{"formula": "Pb18MnTiO22", "sg": "I4", "xc": "HSE06+D3", "calculated band gap [eV]": 2.36}
{"formula": "InMg2AgSe4", "sg": "#8", "xc": "HSE06 hybrid DFT", "calculated band gap [eV]": 1.13}